Task: estimate the PBE+D3(BJ) result for monoclinic Al<sub>5</sub>Ga<sub>3</sub>N<sub>8</sub> (Cm) (remark: doubtful: it includes the strain energy of another functional's geometry).
Answer: energy of mixing from GaN and AlN in the P63mc structure 2.363 meV/atom

Task: estimate the PBE result for hexagonal Al<sub>3</sub>GaN<sub>4</sub> (P6<sub>3</sub>mc) (remark: doubtful: it includes the strain energy of another functional's geometry).
Answer: energy of mixing from GaN and AlN in the P63mc structure 0.572 meV/atom